Calculated properties

CaCuSb(11-20) surface (space group P6₃/mmc), film 6.6 angstroms in thickness / PBEsol+D3 (remark: doubtful: it includes the strain energy of another functional's geometry) / surface energy σ 1.26 J m⁻²
CsBrF₆(11-20) surface (space group R-3m), film 5.8 angstroms in thickness / PBEsol+D3 / ionization potential 7.95 eV
PbB₂O₃F₂ (space group P31m), sheet, 1 layer thick / r²SCAN+rVV10 (remark: doubtful) / electron affinity (EA) 6.65 eV
SrIrCoO6 (space group P312), (11-20) surface, 5.1 Å film / DFT-LDA / ionization potential 5.98 eV
Fr₄RbBr₅ (space group Immm) / HISS / theoretical band gap Eg 5.45 eV
Nb₅WC₂N₄ (space group P3m1), neutral carbon vacancy (V_C) (next to 6 Nb), 48-atom supercell / DFT (PBEsol) / DOS near EF (about ±0.4 eV) 0.271 states/eV per atom
Ca₂AgGa₃Al₄ (space group P-4m2), neutral calcium interstitial (Caᵢ), 30-atom supercell / DFT-LDA / DOS near EF (about ±0.4 eV) 0.308 states/eV per atom
ScMnRh₆ (space group Pmmm), neutral oxygen at an interstitial site (Oᵢ), 32-site supercell, all Δμ = 0 relative to the elemental phases / r²SCAN+rVV10 (remark: doubtful: it includes the strain energy of another functional's geometry) / defect formation energy -1.61 eV
CaLa₂Te₃ (space group P-3m1) / r2SCAN meta-GGA / theoretical band gap Eg 0.00 eV
SnGe11 (space group Cm), In substituting for Sn, 1 in 4 / optB88-vdW (remark: doubtful: it includes the strain energy of another functional's geometry) / ΔE_sub 0.40 eV
TaVSi(001) surface (space group Pnma), film 15.7 angstroms in thickness / r²SCAN+SOC / theoretical band gap Eg 0.00 eV
GaS (space group C2/m) / r²SCAN+D3(BJ) / mean layer spacing 6.779 angstrom
ZrNi2Ga, (110) film, about 8 Å thick, with In for the outermost Ga / DFT (PBEsol) / DOS near EF (about ±0.2 eV) 0.662 states/eV per atom
CdSn₃Se₄ (space group R-3m), neutral selenium vacancy (V_Se) (next to 3 Cd and 3 Sn), 32-atom supercell / r2SCAN meta-GGA / mean radial displacement of the defect's first coordination shell (positive outward) -0.079 angstrom / largest displacement magnitude among host-lattice atoms 0.421 angstrom
CrAlSe3 (space group Cmc21), sheet, 1 layer / vdW-DF-cx / electron affinity (EA) 5.10 eV
Co2AlSi (space group P4/mmm), (110) surface, 3.8 Å film / DFT (PBEsol) / surface energy σ 2.27 J m⁻²
NbMo₃Cu₂Al₆ (space group P3m1) / OFR2 (remark: doubtful: it includes the strain energy of another functional's geometry) / ΔEf -0.27 eV/atom
FeRhCu₂ (space group I-4m2) / OFR2 / DOS near EF (about ±0.2 eV) 0.571 states/eV per atom / average vF 3.574 10⁵ m/s / DOS spin polarization near EF -29.60 % / max. atomic spin moment ms 3.015 μ_B
AlGa₂B₃N₆ (space group P31m) / DFT-LDA (remark: doubtful: it includes the strain energy of another functional's geometry) / mixing enthalpy with respect to P3m1 AlBN₂ and P3m1 GaBN₂ -1.868 meV per atom
Pd₅PtPb₁₄ (space group I4mm) / r2SCAN meta-GGA / cell volume per atom 25.4 Å³/atom
BaAuSn (space group Imm2) / r2SCAN meta-GGA / cell volume per atom 29.4 Å³/atom
Ca₃ScAu₄ (space group P4/mmm), zinc-on-gold substitution (Zn_Au) (14-fold site), 1 of 16 replaced / HSE06 hybrid DFT (remark: doubtful) / DOS near EF (about ±0.4 eV) 0.507 states/eV per atom
HgSn₃SbAs(010) surface (space group P2₁/m), film 8.2 angstroms in thickness / DFT (PBEsol) / DOS near EF (about ±0.2 eV) 0.420 states/eV per atom
LiHfPtAl (space group F-43m), cadmium-on-aluminum substitution (Cd_Al), 1 of 8 replaced / optB88-vdW (remark: doubtful: the moment doesn't fit the electron count, so bands are partly filled on this k-mesh) / total magnetic moment per cell 0.748 μ_B / max. atomic spin moment ms 0.065 μ_B
Ni₃Si₄(010) surface (space group C2/m), film 3.6 angstroms in thickness / r2SCAN meta-GGA / work function Φ 4.88 eV
ordered Ga₀.₇₅Al₀.₂₅As₀.₁₂₅Sb₀.₈₇₅ (space group P3m1), neutral gallium vacancy (V_Ga) (site 2 of 6), 48-atom supercell / DFT (PBEsol) (remark: doubtful) / total magnetic moment per cell 0.483 μ_B / max. atomic spin moment ms 0.068 μ_B
GeSiC(100) surface (space group I4₁md), film 10.0 angstroms in thickness / DFT (PBEsol) / theoretical band gap Eg 0.00 eV
LiNbO3-type MgTiO3 (space group R3c) / DFT (PBEsol) / threshold energy for strong absorption (10 per micrometer) 3.617 eV / reflectivity R(λ = 589 nm) 17.04 % / n at 589 nm 2.406 / extinction coefficient k at 589 nm 0.000 / n at 193 nm 2.314 / extinction coefficient k at 193 nm 0.962 [lab value: MgTiO3 (geikielite (hexagonal), R-3): refractive index 2.19 (mean index)]
Sc₂HfB₆ (space group P6/mmm) / mBEEF / theoretical band gap Eg 0.00 eV
InAl2P2As (space group Cm), neutral As-on-P antisite (next to 3 Al and 1 In), 36-atom cell / r²SCAN+rVV10 / theoretical largest energy gap near the Fermi level 1.779 eV / theoretical gap between the highest occupied and lowest unoccupied levels 1.779 eV
TiW (space group R3), tantalum-on-tungsten substitution (Ta_W) (12-fold site), 1 of 16 replaced / DFT (PBEsol) / ΔE_sub 0.14 eV
Po (space group R-3m), (10-10) surface, 6.9 Å film / N12-SX / DOS near EF (about ±0.2 eV) 0.283 states/eV per atom